Within rVV10, CaThI6 (No. 12) is found to have an E_f of -1.73 eV per atom.